Calculated properties

When Mg1 Ta2 Zr1 (P4mm, No. 99) is calculated with HSE06 (remark: doubtful), the ⟨vF⟩ is 2.724 10⁵ m/s.
We ran optB88-vdW on ZrZnAl2 (P4/mmm) (remark: doubtful) and found that its ⟨vF⟩ is 7.966 10⁵ m/s.
When Ga1 Nb1 (Cmcm, No. 63) (-1.5% biaxial strain in the (010) plane, other dimensions held) is calculated with r²SCAN, the ⟨vF⟩ is 4.716 10⁵ m/s, the E(ε) − E(0) is 9.650 meV per atom and the average of the two in-plane principal stresses (tension taken as positive) is -6.472 GPa.
We ran r²SCAN on Au1 Sn1 (P-6m2, No. 187) (on the lattice of AuAl) (remark: doubtful) and found that its ⟨vF⟩ is 9.859 10⁵ m/s.
When BiSbAs2 (R3m) (-0.5% uniaxial strain along [1-100]) is calculated with rVV10 (remark: doubtful), the ⟨vF⟩ is 4.942 10⁵ m/s.
We ran PBEsol on Al1 Ta1 Zn2 (P4/mmm, No. 123) (remark: doubtful) and found that its ⟨vF⟩ is 7.133 10⁵ m/s.
We ran PBEsol on Ir1 Pt1 (Pmma, No. 51) (remark: doubtful) and found that its ⟨vF⟩ is 3.119 10⁵ m/s.
We ran HSE12s on Ga1 Ti1 Zr2 (P4/mmm, No. 123) (on the lattice of Zr2TiSn) (remark: doubtful) and found that its ⟨vF⟩ is 3.019 10⁵ m/s.
When Al3 Mg1 (Pm-3m, No. 221) is calculated with PBEsol+SOC (remark: doubtful), the ⟨vF⟩ is 12.78 10⁵ m/s.
When P1 Ru2 Si1 (P4/mmm, No. 123) is calculated with SCAN (remark: doubtful), the ⟨vF⟩ is 5.294 10⁵ m/s.
We ran HSE06 on Ca1 La3 (P-6m2, No. 187) (on the lattice of CaY3) (remark: doubtful) and found that its ⟨vF⟩ is 2.397 10⁵ m/s.
We ran mBEEF on Ag1 Au1 In1 Y1 (F-43m, No. 216) (remark: doubtful) and found that its ⟨vF⟩ is 8.008 10⁵ m/s.
We ran WC on CdZn2Ga (P4/mmm) (remark: doubtful) and found that its ⟨vF⟩ is 12.70 10⁵ m/s.
When Cu2 La1 Y1 (Fm-3m, No. 225) is calculated with r2SCAN+SOC (remark: doubtful), the ⟨vF⟩ is 4.083 10⁵ m/s.
We ran HSEsol on Si1 Ti3 (Pm-3m, No. 221) (remark: doubtful) and found that its ⟨vF⟩ is 2.909 10⁵ m/s.
We ran r²SCAN on Cd1 Ga1 (P-6m2, No. 187) (remark: doubtful) and found that its ⟨vF⟩ is 12.53 10⁵ m/s.
We ran vdW-DF3-opt1 on La1 Sc1 Zn2 (Fm-3m, No. 225) and found that its ⟨vF⟩ is 2.592 10⁵ m/s.
When Au1 Pd1 (I41/amd, No. 141) (on the lattice of PtPd) is calculated with WC (remark: doubtful), the ⟨vF⟩ is 3.592 10⁵ m/s.
When Ag3 Pt1 (Pm-3m, No. 221) (+2% biaxial strain in the (111) plane) is calculated with mBEEF (remark: doubtful), the ⟨vF⟩ is 9.564 10⁵ m/s.
We ran WC on TiBiS2 (P-6m2) (+1.8% shear strain between [11-20] and [0001]) (remark: doubtful) and found that its ⟨vF⟩ is 3.964 10⁵ m/s.
We ran vdW-DF on Sc2TeS (R3m) (-2% biaxial strain in the (11-20) plane) and found that its ⟨vF⟩ is 2.412 10⁵ m/s, its E(ε) − E(0) is 8.676 meV per atom and its average of the two in-plane principal stresses (tension taken as positive) is -3.175 GPa.
When In1 Pt1 Ti1 Zn1 (F-43m, No. 216) is calculated with PBEsol, the ⟨vF⟩ is 3.493 10⁵ m/s, the GH is 24.15 GPa, the Hill-averaged Young's modulus is 68.71 GPa, the C11 is 152.0 GPa, the C12 is 146.3 GPa and the C44 is 67.33 GPa.
When Ga1 Mg1 Pt2 (P4/mmm, No. 123) is calculated with HSE06 (remark: doubtful), the ⟨vF⟩ is 11.16 10⁵ m/s.
We ran r2SCAN+rVV10 on Al1 Au2 Y1 (Fm-3m, No. 225) (remark: doubtful) and found that its ⟨vF⟩ is 8.288 10⁵ m/s.